DFT results

phonons alone in r²SCAN, at 300 K gives Al2 B1 Ca1 Ru2 in P4/mmm, tetragonal a mean free path of electrons at 300 K in r2SCAN of 8.8 nm.
r2SCAN meta-GGA predicts that Heusler Ni2MnSi has a density of 7.33 g/cm³, an energy above competing phases of 70 meV/atom, a cohesive energy of 4.74 eV/atom and a states at Fermi level of 0.50 per eV per atom.
r²SCAN+rVV10 predicts that K1 P1 Sn1 in R3m, rhombohedral has a calculated band gap of 1.14 eV.
r2SCAN meta-GGA gives La1 Ni2 in I4/mmm, tetragonal a density of 7.66 g/cm³, a cohesive energy of 4.63 eV/atom and a states at Fermi level of 0.631 per eV per atom.
r2SCAN meta-GGA predicts that RbBa3S4 in Pm-3m has a calculated band gap of 0.00 eV.
DFT-LDA predicts that SrPb in Pm-3m has a density of 7.67 g/cm³ and a states at Fermi level of 0.53 per eV per atom.
r2SCAN meta-GGA predicts that As2 Ca3 Rh3 Si1 in P-62m, hexagonal has an energy of formation of -0.99 eV/atom.
r²SCAN+D4 predicts that NbS3-I has a holes' least distance to the next band, among the states near their edge of 0.04 eV, a hole mass in the lightest direction of 1.52 mₑ, a hole mass in the heaviest direction of 10.96 mₑ, a holes' distance to the next band at their edge of 0.60 eV and a mean hole mass within the layers of 2.74 mₑ.